Calculated properties

Rb2Cu2OSe (Amm2) by LDA (remark: doubtful) => orientationally averaged effective hole mass (harmonic average) 0.508 m_e
BaSr3Ca2O6 (C2/m) by HLE17 (remark: doubtful) => orientationally averaged effective hole mass (harmonic average) 1.042 m_e
Te5Se3O16 (Pm) by PBEsol+D3(BJ) (remark: doubtful) => orientationally averaged effective hole mass (harmonic average) 1.281 m_e
Ga2AlPSb2 (Imm2) by r²SCAN => orientationally averaged effective hole mass (harmonic average) 0.161 m_e
MgCdPt2O6 (R3) by GGA-PBEsol => orientationally averaged effective hole mass (harmonic average) 1.944 m_e, G_VRH 73.63 GPa, VRH-averaged elastic modulus E 195.4 GPa, elastic constant C11 322.1 GPa, elastic constant C12 169.4 GPa
Ba4SeTe3 (Cmmm) by N12 => orientationally averaged effective hole mass (harmonic average) 0.467 m_e
Mg2Zn5S7 (R3m) by GGA-PBEsol => orientationally averaged effective hole mass (harmonic average) 0.492 m_e, G_VRH 27.62 GPa, VRH-averaged elastic modulus E 73.40 GPa, elastic constant C11 117.4 GPa, elastic constant C12 51.64 GPa
Cs2SeF2BrCl3 (Fmm2) by rMS-RPBEl (remark: doubtful) => orientationally averaged effective hole mass (harmonic average) 3.263 m_e
Na2LiZr3Rh3Sn3 (Imm2) by r²SCAN => orientationally averaged effective hole mass (harmonic average) 0.574 m_e, highest phonon frequency at q = 0 for the cell used in the calculation 387.5 cm-1, ΔE_mix vs. F-43m LiZrRhSn and F-43m NaZrRhSn 4.118 meV per atom
MgAs2 (I4122) by r²SCAN => orientationally averaged effective hole mass (harmonic average) 0.327 m_e
Y2AlGaO4S2 (I4mm) by GGA-PBEsol => orientationally averaged effective hole mass (harmonic average) 0.753 m_e, G_VRH 61.79 GPa, VRH-averaged elastic modulus E 158.2 GPa, highest phonon frequency at q = 0 for the cell used in the calculation 671.9 cm-1, ΔE_mix vs. P4mm YAlO2S and P4mm YGaO2S 2.128 meV per atom, Poisson's ratio from the Hill-averaged bulk and shear moduli 0.280
PbZn4Te5 (Imm2) by r²SCAN => orientationally averaged effective hole mass (harmonic average) 0.517 m_e